KTaSb2O6 (Pmm2) | r²SCAN | net magnetic moment μ: 0.00 μB per atom
HgI2-type zinc chloride | HSE06+D3 | net magnetic moment μ: 0.00 μB per atom
Pd4SnAs (Pnma) | r²SCAN | net magnetic moment μ: 0.00 μB per atom
HfTiS6 (P-1) | rev-vdW-DF2 | net magnetic moment μ: 0.00 μB per atom
CsHf3SnBi4 (P6/mmm) | r²SCAN | net magnetic moment μ: 0.00 μB per atom
lutetium pyrosilicate (P4_12_12) | r²SCAN | net magnetic moment μ: 0.00 μB per atom
MgZr2H6 (P-3m1) | r²SCAN | net magnetic moment μ: 0.00 μB per atom
Li2BaBiF6 (Fm-3m) | r²SCAN | net magnetic moment μ: 0.10 μB per atom
Cu2Pd2O3 (I41/amd) | r²SCAN+U | net magnetic moment μ: 0.00 μB per atom
CaNiCo2O6 (Pnma) | r²SCAN+rVV10 | net magnetic moment μ: 0.00 μB per atom
CaGeN2 (P2_12_12_1) | r²SCAN+U | net magnetic moment μ: 0.00 μB per atom
Ni2Be (I4/mmm) | r²SCAN (remark: the magnetic order is undecided) | net magnetic moment μ: 0.00 μB per atom
CsSrAsSe4 (P2_12_12_1) | r²SCAN+rVV10 | net magnetic moment μ: 0.00 μB per atom
AgZn2GaSe4 (I-42m) | r²SCAN | net magnetic moment μ: 0.00 μB per atom
KBa2SrTi2Ta2O12 (R-3m) | r²SCAN | net magnetic moment μ: 0.00 μB per atom
Ba3Bi4O12 (Im-3m) | GGA-PBEsol | net magnetic moment μ: 0.00 μB per atom
Na2ZnSn4Ge (I-42d) | r²SCAN | net magnetic moment μ: 0.00 μB per atom
Cs5GeBi2As (Pnma) | HSE | net magnetic moment μ: 0.00 μB per atom
GaAl4P5 (R3m) | r²SCAN+rVV10 | net magnetic moment μ: 0.00 μB per atom
Zr3O4 (I-4m2) | r²SCAN | net magnetic moment μ: 0.00 μB per atom
YIn4GaN6 (Pmc2_1) | r²SCAN | net magnetic moment μ: 0.00 μB per atom
La2AuSi3 (P-6m2) | r²SCAN | net magnetic moment μ: 0.00 μB per atom
Tl3Te4 (I-43d) | r²SCAN+rVV10 | net magnetic moment μ: 0.00 μB per atom
InAl4N5 (Cmc2_1) | HSE | net magnetic moment μ: 0.00 μB per atom
Zr3V2Sn3 (P6_3/mcm) | r²SCAN | net magnetic moment μ: 0.00 μB per atom
Cd2ZnS3 (Imm2) | r²SCAN | net magnetic moment μ: 0.00 μB per atom
CsReO4 (Pnma) | r²SCAN+rVV10 | net magnetic moment μ: 0.00 μB per atom
hexagonal gallium(III) sulfide (P6_1) | r²SCAN | net magnetic moment μ: 0.00 μB per atom
lutetium nitride (Fm-3m) | r²SCAN | net magnetic moment μ: 0.00 μB per atom
BeP2 (P21) | HSE | net magnetic moment μ: 0.00 μB per atom
WSi12As6 (P-1) | r²SCAN | net magnetic moment μ: 0.00 μB per atom
Ag (Im-3m) | r²SCAN | net magnetic moment μ: 0.00 μB per atom